Calculated properties

Crystal, Case, Functional, Remark, Distance from the H solute to the nearest Cu atom [Å], Distance from the H solute to the nearest Al atom [Å], Bader charge of the hydrogen solute [e], Voronoi polyhedral volume of the H solute atom [Å³]
H at the coincidence boundary between Cu (111) and hexagonal wurtzite AlN (0001) terminated by Al, "optimal segregation site, A = 0.72 nm² per solute, coincidence lattice of 13:9 surface meshes, azimuthal rotation 13.9°, AlN strained by -2.2% and -2.2%", r2SCAN meta-GGA, "an idealized interface, with no sites tried inside the AlN", 1.67, 2.14, -0.40, 8.4